DFT results

Li2Mn3B2O7 (space group Cc) | r2SCAN | net spin moment 0.0 μB/atom